Computed values

cubic HfPbO3 by GGA-PBE (remark: doubtful) => softest optical mode frequency at q = 0 (negative if unstable) -105.3 1/cm
cubic PbTiO3 in Pm-3m, at 16 GPa by PET-OMat-S (machine-learned potential) => softest optical mode frequency at q = 0 (negative if unstable) -94.11 1/cm
YCu2GaO4 in P-3m1 by MACE-MPA-0 (machine-learned potential) => softest optical mode frequency at q = 0 (negative if unstable) 39.38 1/cm
zinc-blende HgSe in F-43m, #216, +1.5% biaxial strain in the (001) plane by MACE-MPA-0 (machine-learned potential) => softest optical mode frequency at q = 0 (negative if unstable) 98.29 1/cm
orthorhombic Ti2N2O in Cmc21, #36 by PW91 => softest optical mode frequency at q = 0 (negative if unstable) 86.35 1/cm
monoclinic NaHS in P21/m, #11, +1.8% shear strain between [001] and [010] by LDA => softest optical mode frequency at q = 0 (negative if unstable) 79.60 1/cm
tetragonal VHfO4 in I-4m2, #119 by MACE-MPA-0 (machine-learned potential) => softest optical mode frequency at q = 0 (negative if unstable) -172.9 1/cm
tetragonal CoRuNb2 in P4/mmm, #123 by MACE-MPA-0 (machine-learned potential) (remark: not the ground state) => softest optical mode frequency at q = 0 (negative if unstable) -25.80 1/cm
tetragonal Ti2YKO6 in P4/mmm, #123 by MACE-MPA-0 (machine-learned potential) => softest optical mode frequency at q = 0 (negative if unstable) -130.1 1/cm
trigonal ordered GaTe0.25Se0.75 in P3m1, #156, -2% biaxial strain in the (0001) plane by PBE+D3(BJ) => softest optical mode frequency at q = 0 (negative if unstable) 18.59 1/cm
monoclinic ordered Ba0.5Ca0.5Sb2 in Pm, #6 by PET-OMAD-S (machine-learned potential) => softest optical mode frequency at q = 0 (negative if unstable) 45.60 1/cm
NbTiN2 in P-6m2 by PET-OMAD-S (machine-learned potential) => softest optical mode frequency at q = 0 (negative if unstable) 198.5 1/cm
trigonal ordered Hg0.5Zn0.5S in P3m1, #156 by GGA-PBE => softest optical mode frequency at q = 0 (negative if unstable) 40.20 1/cm
tetragonal PtTaGe in P4/nmm, #129 by MACE-MPA-0 (machine-learned potential) => softest optical mode frequency at q = 0 (negative if unstable) 40.39 1/cm
hcp Al, +0.5% biaxial strain in the (0001) plane by rVV10 => softest optical mode frequency at q = 0 (negative if unstable) 140.5 1/cm
MoNbS4 in P-6m2, +2.4% biaxial strain in the (0001) plane by PBE+D3(BJ) => softest optical mode frequency at q = 0 (negative if unstable) 27.06 1/cm
tetragonal CsS2 in I4/mmm, #139 by r²SCAN => softest optical mode frequency at q = 0 (negative if unstable) 100.1 1/cm
RbLuSe2 in R-3m by SevenNet-0 (machine-learned potential) => softest optical mode frequency at q = 0 (negative if unstable) 58.67 1/cm
YSc2GaN4 in R3m by PET-MAD-S 1.6+D3(BJ) (machine-learned potential) => softest optical mode frequency at q = 0 (negative if unstable) 94.64 1/cm
Zr2NiCo3 in R-3m by MACE-MPA-0 (machine-learned potential) => softest optical mode frequency at q = 0 (negative if unstable) 97.04 1/cm
NbRh3 in Pm-3m by MACE-MPA-0 (machine-learned potential) => softest optical mode frequency at q = 0 (negative if unstable) 122.8 1/cm
tetragonal PbZrSr2O6 in P4/mmm, #123 by MACE-MPA-0+D3(BJ) (machine-learned potential) => softest optical mode frequency at q = 0 (negative if unstable) -183.3 1/cm
α-SnSe, -1.6% biaxial strain in the (100) plane by rev-vdW-DF2 => softest optical mode frequency at q = 0 (negative if unstable) 27.62 1/cm
RuIrGeSi in P4mm, +1% biaxial strain in the (001) plane by SevenNet-l3i5 (machine-learned potential) => softest optical mode frequency at q = 0 (negative if unstable) -34.99 1/cm